Simulation summary

r²SCAN molecular dynamics predicts that one impact of a neutral 50 eV Kr atom on bare Si(100), with buckled dimers (p(2×2)) (incident along the normal, aimed at a point 0.1 Å from the highest Si atom, on a line that passes 0.10 Å from Si at the top and 1.82 Å from Si 1.4 Å below the top, slab at 0 K, at the moment of the greatest force on the projectile) (remark: the slab is thin for this impact; one trajectory, not a mean) has a depth of the projectile (below the host's highest atom, negative above it) of -1.17 Å. r²SCAN molecular dynamics predicts that one impact of a neutral 25 eV H atom on restructured form of amorphous SiO2 with F (incident along the normal, on a line that passes 0.56 Å from F 1.4 Å below the top and 0.92 Å from Si 2.3 Å below the top, slab at 0 K, depths below the host's highest atom, negative above it) (remark: one trajectory, not a mean; a learned potential made the glass) has a depth of the projectile (at 0.1 fs) of -1.40 Å, a depth of the projectile (at 1 fs) of -0.77 Å, a depth of the projectile (at 2 fs) of -0.15 Å, a depth of the projectile (at 2.9 fs) of 0.48 Å, a depth of the projectile (at 3.9 fs) of 1.10 Å and a depth of the projectile (at 5.1 fs) of 1.61 Å.